CuAu-ordered GaAlAs2 (P-4m2), Co on Ga's site, an ordered alloy | HSE | distance from the Co atom to its nearest neighbour, As (charge 0) 2.41 Å | displacement of the Co atom from the lattice site (charge 0) 0.00 Å | distance from the Co atom to its nearest neighbour, As (charge -1) 2.42 Å | displacement of the Co atom from the lattice site (charge -1) 0.01 Å